Simulation summary

| formula | case | method | remark | As 3d5/2 binding energy (referenced to the vacuum level of the adsorbate-free surface, calibrated to one measured line) [eV] |
|---|---|---|---|---|
| pristine GaAs(110) | surface As atom (bonded to 2 Ga, and to O of the adsorbate; 1.2 Å above the adsorbate-free surface's top heavy atom) beside intact adsorbed O2, adsorbed at an areal density of 0.74/nm² | HSE06 ΔSCF on r2SCAN+rVV10 geometries | its lab check passed, but had no case like this; its calibration, in a metal, may not carry over; a bond of the surface opens | 46.53 |